DFT results

Crystal & Symmetry & Case & Method & Remark & Electron effective mass m* [mₑ] \\
\hline
CsBe4As3 & P4/mmm & +1.5% uniaxial strain along [001] & GLLB-SC & - & 0.38 \\
KCO$_{2}$H & Cmcm, #63 & (100) biaxial strain, ε = +1% & optPBE-vdW & - & 2.22 \\
GeSiO$_{4}$ & Fdd2, #43 & -1.5% [001] uniaxial strain & GGA-PBEsol & - & 0.50 \\
C$_{2}$H$_{6}$Hg & P2$_{1}$/c, #14 & 2 GPa & LDA & doubtful & 1.47 \\
RbKBrI & P4/mmm, #123 & - & GGA-PBEsol & - & 0.35 \\
C$_{3}$H$_{9}$ClSi & P2$_{1}$/m, #11 & 4 GPa & optB88-vdW & - & 1.17 \\
Hf$_{2}$GeSiO$_{8}$ & I$\bar{4}$, #82 & - & SCAN & - & 1.39 \\
CS2 & Pa-3 & - & HSE & - & 1.94 \\
SeO$_{2}$ & P2$_{1}$2$_{1}$2$_{1}$, #19 & +1.2% [100]/[001] shear strain & HSE06+D3 & doubtful & 1.46 \\
orthorhombic Ta$_{3}$N$_{5}$ & - & (100) biaxial strain, ε = +1% & r²SCAN & - & 0.45 \\
Ca$_{2}$ZrSnS$_{6}$ & P2$_{1}$/c, #14 & (001)-plane biaxial strain: +1.6%, cell clamped out of plane & r²SCAN & - & 0.49 \\
AgGa$_{3}$As$_{2}$Te$_{2}$ & P$\bar{4}$m2, #115 & - & r²SCAN & doubtful: the gap is so narrow that the bands may be inverted & 0.04 \\
Cs$_{2}$H$_{2}$Te & C2/c, #15 & (010) biaxial strain, ε = -1% & LDA & - & 0.56 \\
C3FN & P21/m & at 3 GPa & LDA & - & 1.41 \\
BaSr$_{2}$CaS$_{4}$ & Cmmm, #65 & (001)-plane biaxial strain: -3%, cell clamped out of plane & HSE & doubtful & 0.40 \\
Sr2ZrO2S2 & I4/mmm & - & TASK & - & 0.81 \\